Computed values

At the GW (G0W0 from PBE) level, 2H-AlCuO2 [#194] (P = 3 GPa) shows a calculated energy band gap of 3.00 eV.

At the PBE level, Co3 Ge1 Pt1 Si3 [#6] (+1.2% equibiaxial strain in (001)) shows an a-axis lattice constant of 5.361 Å, a lattice parameter b of 3.296 Å, a c lattice constant of 5.963 Å, a density ρ of 8.334 g cm⁻³, an average nearest-neighbor distance of 2.321 Å and a shortest bond length from Ge to its first coordination sphere of 2.365 Å.

At the PBE level, Au3 In2 Sn1 [#12] shows a density of states N(E) averaged over approximately E_F ± 0.2 eV of 0.409 states/eV per atom.

According to BLYP, Ti3NiSi8 [Pm-3m] has a density of states N(E) averaged over approximately E_F ± 0.4 eV of 0.666 states/eV per atom.

According to PBE+D3(BJ), Al2 Ga1 In1 Se6 [#164] (+3% equibiaxial strain in (10-10)) has a density of states N(E) averaged over approximately E_F ± 0.2 eV of 0.379 states/eV per atom, a strain energy of 6.605 meV atom⁻¹ and a mean in-plane stress (negative in compression) of 1.669 GPa.

At the PBE+D3(BJ) level, gamma-GaSe shows a Voigt–Reuss–Hill shear modulus of 19.52 GPa, a Hill Young's modulus E_H of 48.50 GPa and an energy relative to the P63mc phase of -0.40 meV atom⁻¹.

At the r2SCAN level, Mg1 Na2 O7 V2 [#113] shows a largest local spin magnetic moment μ_spin of 0.000 μB.

According to MS2, a nanosheet of I2 Mg1 has an electron affinity (EA) of 2.49 eV.

At the PBEsol level, Al1 O3 Y1 [#155] (+2.4% strain applied along the [1-100] axis) shows a conduction-band effective mass of 0.47 m0.

At the r2SCAN level, Cu7 In1 O4 [#12] shows a hole effective mass m_h* harmonically averaged over directions of 1.487 m0.

At the PBEsol level, Rb4 Se4 Zr1 [#215] (-2% equibiaxial strain in (110)) (remark: doubtful) shows a conduction-band effective mass of 1.02 m0.

According to PET-MAD-S 1.6 (machine-learned potential), Hf1 O5 W1 [#51] (remark: without LO-TO splitting) has a highest-frequency Γ mode without LO–TO splitting of 976 1/cm.

According to PBE, Fe1 Mn1 Pt1 [#42] (under uniaxial strain of -4.5% in the [001] direction, other dimensions fixed) has an average nearest-neighbor distance of 2.496 Å, a shortest bond length from Fe to its first coordination sphere of 2.433 Å and a distance from Fe to its farthest first-shell neighbor of 2.694 Å.

According to PBE, Pb4SeTe3 [R-3m] (+3% uniaxial strain along [11-20]) has a c lattice constant of 44.33 Å, a density ρ of 7.814 g cm⁻³, an average nearest-neighbor distance of 3.211 Å, a shortest bond length from Pb to its first coordination sphere of 3.122 Å, a distance from Pb to its farthest first-shell neighbor of 3.292 Å and an avg. transverse strain ε_T of -0.902 %.

At the MACE-MPA-0 (machine-learned potential) level, Pb1 Sb2 Te4 [#119] shows a ΔH_f of -0.13 eV/atom.

According to PET-OMat-S (machine-learned potential), Si1 Sn1 [#166] (+2% equibiaxial strain in (11-20)) has a strain energy of 8.019 meV atom⁻¹ and a mean in-plane stress (negative in compression) of 2.208 GPa.

At the GFN1-xTB (tight binding) level, Al2 Ga3 In1 P6 [#6] shows a cell volume per atom of 22.5 Å³/atom.

At the MACE-MPA-0+D3(BJ) (machine-learned potential) level, Hg3 S1 Te5 Zn3 [#156] shows a ΔH_f of -0.23 eV/atom.

According to PET-OMAD-S (machine-learned potential), Bi2 Ga1 Tl1 [#123] has a single-crystal elastic constant C44 of 11.36 GPa, a VRH Poisson's ratio of 0.401, a polycrystalline P-wave velocity of 2.360 km/s, an isotropic aggregate V_S of 0.959 km/s and a Debye temperature Θ_D from the average sound velocity of 106.9 K.

According to PBEsol, a nanosheet of Br3 Cl1 Fe1 Mg1 has a net magnetization of 0.67 μ_B/atom.

According to optB86b-vdW, Al2 Ga1 In1 N4 [#111] has a lowest Γ-point phonon frequency excluding acoustic modes (imaginary reported as negative) of 152.3 1/cm.

At the PBE level, Al3 As1 Sb2 [#156] shows a cell volume per atom of 27.8 Å³/atom.

According to PBE, Pt1 S4 V1 [#12] (remark: doubtful: it includes the strain energy of another functional's geometry) has a ΔH_f of -0.57 eV/atom.

At the PBE level, NbCoPb [F-43m] (+3% biaxial strain in the (110) plane) shows a cell volume per atom of 19.5 Å³/atom.